When Nb2VCN2(110) surface (space group I4/mmm) (6.5 Å thick film) is calculated with r2SCAN meta-GGA, the work function is 3.16 eV.

We ran DFT (PBE) on TiWAl6(010) surface (space group C2/m) (9.5 Å thick film) and found that its work function is 4.33 eV.